Computed values

## Fe7Pd [#229]
DFT-LDA results
mean density of states in a window of roughly ±0.2 eV centred on EF: 1.191 states/eV per atom
spin polarization near EF: 4.10 %
largest local spin magnetic moment μ_spin: 2.315 Bohr magnetons